Within r2SCAN, RuIrGa2 (P4/mmm) is found to have a quadrupole coupling size (Ir) of 199 MHz and a highest NQR line (Ir) of 99.5 MHz. Au2Mg9Ba (I4_1/amd, no. 141) was studied in r2SCAN, where its quadrupole coupling size (Au) equals 115 MHz and its highest NQR line (Au) equals 64.0 MHz. Sc2IrGa (P4/mmm) was studied in r2SCAN, where its quadrupole coupling size (Ir) equals 90.6 MHz and its highest NQR line (Ir) equals 45.3 MHz. Within r²SCAN+rVV10, HgB2F6 (C2/c, no. 15) is found to have a quadrupole coupling size (B) of 2.63 MHz and a highest NQR line (B) of 1.31 MHz.